crystal & symmetry & lab value & functional & static ε$_{r}$ \\
\hline
orthorhombic BiGaS$_{3}$ (bismuth gallium sulfide) & Ama2 & - & r2SCAN and r2SCAN+rVV10 & 15.7 \\
hexagonal MoTe$_{2}$ (molybdenum telluride) & P$\bar{6}$m2 & MoTe2 (2H, P63/mmc): static permittivity 22.3 (in the basal plane, infrared reflectivity) & r2SCAN and r2SCAN+rVV10 & 15.5 \\
alpha-Cu$_{2}$BaSe$_{2}$ & - & - & r2SCAN & 16.7 \\
alluaudite-like Na$_{3}$In$_{2}$P$_{3}$O$_{12}$ & - & - & r2SCAN & 9.7 \\